First-principles data

GGA-PBEsol predicts that atomic B_ads on the (100) face of cubic Cu (copper) (Fm-3m) (unreconstructed, with the step along [011], on the vicinal (9 -1 1) surface with terraces 11.4 Å wide, one B per 7.6 Å of step, with B at the step, bonded to 2 Cu of the step's edge, 2 Cu of the terrace and 1 Cu beneath the surface) has a height above the unrelaxed step edge of 0.48 Å, an offset from the unrelaxed step edge towards the lower terrace of -1.28 Å and a shortest B-Cu distance of 1.94 Å.